formula & space group & functional & result \\
\hline
La2ScVS6 & P21/c, No. 14 & r²SCAN & electron mass (along b) 0.79 m_e; electron mass (at 3° from the normal to the ab plane) 0.89 m_e; electron mass (at 3° from a) 1.9 m_e \\
Ba$_3$Y$_2$UO$_9$ & P$\bar{3}$m1 & r²SCAN & electron mass (along c) 40 m_e \\
Li$_3$Ca$_2$IrO$_6$ & C2/m & r²SCAN & electron mass (at 5° from the normal to the ab plane) 7.3 m_e; electron mass (along b) 7.3 m_e; electron mass (at 5° from a) 12 m_e \\
La$_3$MgAlTe$_7$ & P6$_3$ & r²SCAN+rVV10 & electron mass (in the ab plane) 2.2 m_e; electron mass (along c) 0.70 m_e \\
In(NH$_3$)$_3$Cl$_3$ & P$\bar{1}$ & r²SCAN+rVV10 & electron mass (at 7° from the normal to the ac plane) 0.45 m_e; electron mass (at 3° from [10−1]) 0.52 m_e; electron mass (at 29° from [101]) 0.60 m_e \\
Y3Mg2TiS8 & R-3m & r²SCAN & electron mass (in the ab plane) 1.2 m_e; electron mass (along c) 0.79 m_e \\
Cd$_4$PoSe$_3$ & Pmm2 & r²SCAN+rVV10 & electron mass (along a) 0.048 m_e; electron mass (along b) 0.071 m_e; electron mass (along c) 0.075 m_e \\
Na$_2$AgCrBr$_6$ & R3 & r²SCAN+U+rVV10 & electron mass (in the ab plane) 1.9 m_e; electron mass (along c) 1.1 m_e \\